1. Al at the coincidence-site interface formed by Ru(0001) and WC-structure TaN(0001) with N termination, areal solute density 1/1.01 nm⁻², commensurate 16:13 surface cells, θ = 13.9°, ε(TaN) = 2.2%, 2.2%: r2SCAN (remark: not checked against measurements; an idealized interface, with no sites tried inside the TaN; the fracture surfaces are metastable) E_seg,FS (solute, bulk Ru substitutional site to Ru fracture surface, negative if bound) -1.03 eV